{"formula": "Rh2AgGa2", "sg": "P4/mbm", "case": "(100) surface, 7.1 Å film", "xc": "HSEsol", "work function Φ [eV]": 4.5}
{"formula": "Al23MgN16As8", "sg": "No. 156", "xc": "r2SCAN meta-GGA", "lattice constant a [Å]": 6.731, "cell parameter along the c axis [Å]": 16.91}
{"formula": "(11-20)-oriented GaZr2C surface", "sg": "No. 166", "case": "6.6-Å-thick slab", "xc": "r2SCAN meta-GGA", "work function Φ [eV]": 3.1}
{"formula": "Zr2HfBa2O8", "sg": "No. 12", "xc": "r2SCAN meta-GGA", "E_f [eV/atom]": -3.6}
{"formula": "(110)-oriented BiTl5Te4 surface", "sg": "No. 12", "case": "8.8-Å-thick slab", "xc": "DFT-LDA", "remark": "doubtful: it includes the strain energy of another functional's geometry", "surface energy γ [J/m²]": 0.3}
{"formula": "V2Se", "sg": "No. 129", "case": "Te substitutional on Se, sublattice concentration 1/8", "xc": "PET-MAD-S 1.6 (machine-learned potential)", "remark": "doubtful: it includes the strain energy of another functional's geometry", "substitution energy [eV]": 1.1}
{"formula": "1T-TiSe2", "case": "Hf substitutional on Ti, 25% Hf substitution", "xc": "r2SCAN meta-GGA", "D(E) averaged from about 0.4 eV below to about 0.4 eV above EF [states/eV per atom]": 0.242}
{"formula": "(10-10)-oriented Al3NiY3Ge2 surface", "sg": "No. 189", "case": "6.0-Å-thick slab", "xc": "r2SCAN meta-GGA", "surface energy γ [J/m²]": 1.2}
{"formula": "InCuSi2O6", "sg": "No. 146", "case": "Sb substitutional on Si (site 1 of 2), sublattice concentration 1/8", "xc": "r2SCAN meta-GGA", "remark": "doubtful: two programs disagree under PBEsol", "substitution energy [eV]": 5.8}
{"formula": "IrRh3Co4Al8", "sg": "P4/mmm", "xc": "BEEF-vdW", "D(E) averaged from about 0.4 eV below to about 0.4 eV above EF [states/eV per atom]": 0.372, "degree of spin polarisation around EF [%]": 13.46, "maximum spin magnetic moment on a single atom [Bohr magnetons]": 0.455, "RhCoAl2–IrCoAl2 mixing energy (P4/mmm endmembers as reference) [meV atom⁻¹]": 3.792}
{"formula": "Al3Sr3Ge2SbO14", "sg": "No. 150", "case": "Sc substitutional on Sr, sublattice concentration 1/6", "xc": "DFT (PBEsol)", "substitution energy [eV]": 1.5}
{"formula": "Na2Fe2OSe2", "sg": "I4/mmm", "case": "(100) surface, 8.0 Å film", "xc": "HSE06 hybrid DFT", "maximum spin magnetic moment on a single atom [Bohr magnetons]": 3.492}